Simulation summary

Ta4Nb4Ru (I4/mmm) | DFT-r2SCAN | room-temperature resistivity 25.3 uOhm cm
Ca4ZrTi3Ge4O20 (P-1) | DFT-r2SCAN | total magnetic moment per atom 0.00 Bohr magnetons per atom
BiFeO(20-1) surface (P2/c) | r2SCAN+rVV10 (remark: perhaps lowered by a distortion) | surface formation energy 0.54 J/m2
ScRh4In3 (I4/mmm) | r2SCAN+rVV10 | cell volume per atom 16.2 Å³ per atom